## amorphous In-Ga-Zn oxide (In:Ga:Zn = 1:1:2), 11 O atoms (those within 4 Å of the defect) at an O vacancy (charge 0; the missing O was bonded to 2 In and 1 Ga; nearest metals Ga at 1.5 Å, In at 1.7 Å, In at 2.2 Å, Ga at 3.3 Å and Ga at 3.5 Å)
r²SCAN results
remark: not checked against measurements; a learned potential made the glass
mean O 1s binding energy shift in the initial-state approximation, relative to the same atoms without the defect: -0.12 eV

## amorphous HfO$_2$/amorphous InGaZnO$_4$ heterostructure, O atom (bonded to 1 Si at 1.66 Å, 1 Ga at 1.89 Å and 1 Zn at 1.99 Å; bonded to the added Si; 4.6 Å into the amorphous InGaZnO4 from the interface) at Si on Ga's site with added H (charge +2; 2.6 Å into the amorphous InGaZnO4 from the interface) in a stack
HSE06 ΔSCF results
remark: atoms' shifts narrowly missed their lab check; one small model of the interface; includes a wider rearrangement of the stack
ΔBE(O 1s) vs. the interior mean of defect-free amorphous InGaZnO$_4$: 1.71 eV

## ordered Hf$_{0.5}$Zr$_{0.5}$O$_2$ (space group Pc, No. 7), $\mathrm{Sr_{Hf}}$-$\mathrm{W_{Hf}}$ pair, polar orthorhombic phase, Hf and Zr in alternate (001) planes, charge +1, spin 1/2, about C1 symmetry, nucleus: Hf with 7 O at 2.03 to 2.27 Å, 2.08 Å from the atom with the most spin
DD-PBE0 on HSE06 geometries results
remark: this charge is never the stable one
integrated spin magnetization in the atom's Voronoi volume: -0.013 electrons

## CH$_3$CH(CH$_3$)NCCH$_2$(ads) → CH$_3$C(CH$_3$)NCCH$_2$(ads) + H(ads) on NiSi(010) (Ni/Si termination, b < a < c)
harmonic transition-state theory on r2SCAN+rVV10//rev-vdW-DF2 results
remark: the same calculation in rev-vdW-DF2 missed its lab check on barriers
log10 of the forward rate constant in s⁻¹ at 200 °C: 4.3
log10 of the forward rate constant in s⁻¹ at 300 °C: 5.7
log10 of the forward rate constant in s⁻¹ at 400 °C: 6.7
log10 of the reverse rate constant in s⁻¹ at 300 °C, per site at unit coverages: 5.1
log10 of the reactive sticking coefficient at 300 °C: 0.0